Computed values

LDA predicts that the trigonal Ti₆In₂N (101̄0) surface (No. 164) (t_film = 10.2 Å) (remark: doubtful: it includes the strain energy of another functional's geometry) has a surface energy of 1.89 J/m².